Computed values

At the HSE06 ΔSCF on r²SCAN geometries level, a N substitutional on C ($\mathrm{N_{C}}$) in 4H-carborundum (P6$_3$mc) (4H polytype, charge +1, on the C site with 4 Si at 1.88 to 1.90 Å, atom: C with 4 Si at 1.86 to 1.91 Å, 3.1 Å from the defect) (remark: such values missed their lab check) shows a ΔE$_B$(C 1s) relative to the same site in the perfect lattice of 0.51 eV and a C 1s core-level binding energy shift relative to the average over C sites in the perfect crystal of 0.53 eV.
According to HSE06 + Boltzmann transport with a constant relaxation time, LaIr$_2$Ge$_2$ (P4/nmm) (r2SCAN structure) (remark: the same calculation in r2SCAN missed its lab check on Hall coefficients for a constant mean free path; a component's sign depends on the scattering that is assumed; so anisotropic that a polycrystal's value can lie far from the mean) has a 295 K ordinary Hall coeff. (low field, B along a, − for electrons, + for holes) of 5.93 ×10⁻¹⁰ m³/C, a low-field ordinary R$_H$ (295 K, H ∥ c) of -0.204 ×10⁻¹⁰ m³/C and an orientationally averaged weak-field ordinary Hall coefficient at 295 K of 3.89 ×10⁻¹⁰ m³/C.
At the RPBE//rev-vdW-DF2 level, adsorbed SiBr$_2$Cl on silicon-terminated MoSi$_2$(10-11) (hexagonal polymorph) (remark: the same calculation in rev-vdW-DF2 missed its lab check; the surface itself rearranges) shows a ΔE$_{form}$ (ref. HCl(g), SiH$_4$(g), HBr(g), H$_2$(g)) of -1.75 eV.
According to ωB97M-V//r²SCAN+rVV10, the reaction [C5H15N2Si]* + Ru(tmm)(CO)3 → [C5H15N2Si]Ru(tmm)(CO)2* + CO (Ru(tmm)(CO)3 = tricarbonyl(trimethylenemethane)ruthenium) at a full inhibitor layer of tris(dimethylamino)(methyl)silane (bound by SiMe(NMe2)3 + H* → SiC5H15N2* + C2H7N; 0.7 per nm²) on methylated amorphous SiO2 (a model of SiOCH), with 2.8 Si-CH3 and 1.4 OH per nm² (1.45 nm² cell) (remark: not checked against measurements; an unconfirmed saddle; one patch of a glass that a learned potential made; the slab may have a lower form) has a saddle-point energy relative to the isolated reactants of 1.34 eV and a transition-state energy relative to the adsorbed state of 1.93 eV.
At the r²SCAN + SOC level, C15 YIr$_2$ (Fd-3m) (r2SCAN structure) shows a ⟨v$_F$⟩ of 2.44 ×10⁵ m/s.
According to r²SCAN+rVV10, one He atom in amorphous SiOCN containing 11 atomic percent hydrogen (modeled as Si$_{40}$O$_{40}$N$_{18}$C$_{10}$H$_{14}$) (at one cell's bottleneck, in a ring of 9 Si, 1 C, 3 N and 5 O atoms, centred 2.14 Å from the nearest atom of the undisturbed glass, closest contact He to H 2.19 Å) (remark: not checked against measurements; the glass is a bond-switching model) has a permeation barrier (highest point on the lowest-barrier path through the glass, relative to the free gas) of 0.29 eV, a bottleneck energy of the easiest diffusion path through the glass, relative to the most stable site of 0.33 eV and a ZPE correction to the permeation barrier of 0.04 eV.
According to GGA-PBEsol, an anatase TiO$_2$ supercell of 8 formula units with 2 In substituting for Ti and 2 Cl for O (lowest arrangement found, stress-free, space group Cm, the ideal anatase cell's axes a ≤ b) (remark: not checked against measurements; the anatase cell is probably only metastable) has a lattice parameter along the a axis of 3.701 Å, a b lattice parameter of 4.899 Å, a lattice constant c of 9.397 Å, a V$_f$.u. of 42.56 Å3 and a max. cell-angle deviation from 90° of 1.9 deg.
According to detailed balance with unit sticking on RPBE//rev-vdW-DF2, TaBr$_4$ adsorbed on (10-11)-oriented ε-TaN terminated by nitrogen atoms (remark: the same calculation in rev-vdW-DF2 missed its lab check on binding energies; some starts fell apart, so it may be short-lived) has a log₁₀ of the desorption rate coefficient in s⁻¹ at 200 °C of -17.2, a log₁₀ of the desorption rate coefficient in s⁻¹ at 300 °C of -11.0 and a log₁₀ of the desorption rate coefficient in s⁻¹ at 400 °C of -6.7.
At the PBE0-D3(BJ) level, the gas-phase reaction Hf(CH3O)(MeCp)2(CH3) → Hf(CH3O)(MeCp)(CH3) + MeCp (remark: not checked against measurements) shows a ΔH$_r$(T = 298 K) of 377.4 kJ/mol and a ΔrS at 298 K, 1 bar of 243 J/(mol K).
At the GGA-PBEsol level, anti-NiAs-type rhodium monoboride shows a unit-cell edge length a of 3.356 Å and a lattice constant c of 4.085 Å. In the lab, it shows a = 3.309, c = 4.224 Å (hexagonal).
According to DFT-LDA, ferroelectric HfO$_2$ (space group Pca2_1) doped with lanthanum at 12.5% of the cation sites in clusters of neighboring atoms and compensated by vacancies at 3.12% of the oxygen sites (stress-free, Hf28La4O62 cell) (remark: not checked against measurements; the polar phase is strongly distorted) has a cell parameter a of 5.189 Å, a unit-cell parameter b of 5.071 Å and a c of 5.121 Å.
According to r²SCAN on r²SCAN+rVV10 geometries, an isolated HfO$_2$(100) slab of 8 cation layers cleaved from the bulk polar orthorhombic Pmn21 phase (indexed on a 3.4 × 5.1 × 3.8 Å cell, bare) (remark: not checked against measurements) has a surface energy (mean of both faces) of 1.95 J/m², a relative energy ΔE referenced to monoclinic P21/c bulk of 716.1 meV per cation, a relative energy of the parent bulk polymorph, referenced to bulk monoclinic P21/c of 125.0 meV per cation and an abs(E$_{vac}$(top face) − E$_{vac}$(bottom face)) of 0.01 eV.
At the scalar-relativistic r²SCAN level, a free pair of neutral scandium and copper atoms (lowest electronic state found) shows a HOMO level at 1.1 Å separation of -3.73 eV, a HOMO level at 1.2 Å separation of -3.65 eV, a HOMO level at 1.3 Å separation of -3.54 eV, a HOMO level at 1.4 Å separation of -3.38 eV, a HOMO level at 1.5 Å separation of -3.20 eV and a HOMO level at 1.6 Å separation of -3.01 eV.
At the r²SCAN+rVV10 level, cation-codoped polar orthorhombic HfO$_2$ containing La (3.12% of cation sites) and Ta (3.12% of cation sites) (stress-free, one quasi-random Hf30LaTaO64 cell, uniform polarization reversal through the tetragonal structure) shows a mean anion shift relative to the cation sublattice of 0.570 Å and a path-averaged effective charge of an anion of -1.95 e.
According to r²SCAN+rVV10, an N atom (in C6H18HfN3; bonded to 2 C and Hf, and to Al of the surface) of the adsorbed product of the step Hf(NMe2)4 → Hf(NMe2)3* + NMe2* on bare Al(111) slab (coverage 0.91 per nm²) (remark: the product may have lower forms) has a minimum bond distance r$_{min}$(N–C) of 1.47 Å, a longest N–C bond of 1.48 Å, a bonded N–Hf distance of 2.23 Å, an adsorbate–substrate bond distance d(N–Al) of 2.04 Å and a height along the surface normal, measured from the adsorbate-free slab's topmost heavy atom of 2.5 Å.
According to rev-vdW-DF2, the reaction Ni(tmeda)Cl* → NiCl* + tmeda* on Ni/Si-terminated NiSi(111) (tmeda: tetramethylethylenediamine) has a Ni-N bond length in the transition state (breaking bond) of 3.28 Å, a magnitude of the TS imaginary frequency with the slab atoms held fixed of 56 1/cm, a net atomic Bader charges summed over the adsorbate in the transition state of -0.75 e and a zero-point energy correction to the forward activation energy of -0.07 eV.